Computed values

cleavage of AlHBr* into AlBr* + H* on a D0₂₃ ZrAl₃(110) slab terminated by Al; r2SCAN+rVV10//rev-vdW-DF2 (remark: this method puts whole depositions too far uphill); ΔE_rxn (species adsorbed separately) 0.04 eV
clean GaAs(001) with the β2(2×4) reconstruction, reaction AsH2C(CH3)3(g) → AsHC(CH3)3* + H* (dissociative adsorption) at the two atoms of one dimer (bare As and bare As), dimer of the uppermost layer, lateral cell area of 2.55 nm²; HSE06-D3(BJ)//r2SCAN+rVV10 (remark: not checked against measurements); reaction energy ΔE, separated reactants → product 1.03 eV; reaction energy relative to the separated reactants, product at the best site found -1.07 eV
the reaction Co(CH2CHCH2)(CO)3* + O* → Co(CH2CHCH2)(CO)2* + CO2* on Co(0001); RPBE//rev-vdW-DF2 (remark: this method puts whole depositions too far uphill; a ligand is bound by another atom than usual); ΔE_rxn (species adsorbed separately) -0.06 eV
Zn(C₂H₅)–acac bond cleavage in Zn(C₂H₅)(acac)*, leaving Zn(C₂H₅)* and acac*, on Pt(111), acac: acetylacetonate; optB88-vdW//rev-vdW-DF2 (remark: this method puts whole depositions too far uphill; a bond is so stretched that an adsorbate may be little more than its pieces; a pose with a barely broken bond is lower); ΔE_rxn (species adsorbed separately) 0.51 eV
H/GaN(0001), with the reaction site excluded from the H coverage, reaction NH3(g) + C2H5* → NH2* + C2H6(g) (exchange with a surface group; the molecule's H atom bonds to the surface group's C atom, and the rest of the molecule stays on the surface) at a surface Ga atom, H coverage of 3/4 monolayer, adjacent Ga-H group, surface supercell of 1.05 nm²; rev-vdW-DF2//r2SCAN+rVV10 (remark: not checked against measurements); reaction energy from separated reactants to adsorbed products, before desorption -0.59 eV; desorption energy of the gas-phase product -0.05 eV
non-crystalline La₂O₃, reaction La-O + CH3OH → La-OCH3 + H-O of one molecule with one La-O bond, one typical site with d(La–O) = 2.48 Å, CN(attacked La) = 7 O, CN(leaving O) = 4 La, ∠La–O–La = 93°, 98° and 103° to this bond; r2SCAN on r2SCAN+rVV10 geometries (remark: the same calculation in r2SCAN+rVV10 missed its lab check on reaction energies; a learned potential made the glass; other bonds change too; the search is unsure in glasses with a metal; the molecule falls apart with no barrier; the attacked bond doesn't fully break); product-state energy with the free molecule plus empty glass as the zero of energy (negative = more stable) 0.74 eV
glassy SiO₂ of low density, reaction Si-O + HCl → Si-Cl + H-O of one molecule with one Si-O bond, scission of a representative 1.62 Å bond, with 4 O around the attacked silicon and 2 Si subtending 129° at the leaving oxygen; r2SCAN+rVV10 (remark: this method missed its lab check on reaction energies; the glass is a bond-switching model); product-state energy with the free molecule plus empty glass as the zero of energy (negative = more stable) 0.98 eV
the reaction cyclo[C(CH2CH3)CH2CH2CH2CH]* → cyclo[C(CH2CH3)CH2CH2CHCH]* + H* on Al-terminated Ni2Al3(10-11); optB88-vdW//rev-vdW-DF2 (remark: not checked against measurements); ΔE_rxn (species adsorbed separately) -0.13 eV
reaction H2* → 2 H* on Al-terminated γ-TiAl(110) precovered with 7.3 I per nm², periodic surface cell of 1.37 square nanometres; r2SCAN+rVV10//rev-vdW-DF2 (remark: not checked against measurements; the surface itself rearranges; the layer rearranges into a lower form than its reference; an adsorbed state may be short-lived; the search may have missed a lower arrangement of the layer; may include a further rebuilding of the surface; the slab's lower magnetic state isn't used); ΔE_rxn (species adsorbed separately) -2.15 eV
(2×1) Si₀.₅Ge₀.₅(100) with one hydrogen atom chemisorbed on each atom of the surface dimers, etch step (*Si)SiH3 → *SiH + SiH2(g) (SiH2 leaving; once the site has reacted with 2 H2), Si site (starting bonds H 1.48, H 1.48, H 1.49, Si 2.35 Å) whose 1.48 Å and 2.35 Å bonds are both broken, cell area 1.22 nm²; RPBE//r2SCAN+rVV10 (remark: r2SCAN+rVV10 missed its lab check on desorption; may include the relief of strain in an etched pit; one random arrangement of the alloy); ΔEr (final state: separated products) 1.97 eV
non-crystalline TeO₂, reaction Te-O + NH3 → Te-NH2 + H-O of one molecule with one Te-O bond, site-averaged over 3 representative bonds; r2SCAN+rVV10 (remark: this method missed its lab check on reaction energies; a learned potential made the glass; many such bonds gave no path; at some sites the attacked bond doesn't fully break; at some sites the search may have missed a lower form); product-state energy with the free molecule plus empty glass as the zero of energy (negative = more stable) 1.09 eV
the reaction HCHO* → CH2* + O* on Ir(111) precovered with 2.9 PF3 per nm², 1.03 nm² cell; rev-vdW-DF2 (remark: not checked against measurements; an adsorbed state may be short-lived); ΔE_rxn (species adsorbed separately) -0.11 eV